| formula | space group | system | method | electron effective mass [m₀] |
|---|---|---|---|---|
| Hg2SiS4 | I-42m | - | SG4 | 0.19 |
| KAlBiH | P3m1 | - | r2SCAN meta-GGA | 0.08 |
| Rb2SiH6 | Fm-3m | -3% biaxial strain in the (111) plane, other dimensions held | HSE06 hybrid DFT | 0.43 |
| Cd2Zn5S5Se2 | R3m | - | GGA-PBEsol | 0.13 |